Q: What does mBEEF give for a (010) film of TaRu (about 10 Å thick, with Cu for the outermost Ru)?
A: The vacuum work function is 4.6 eV.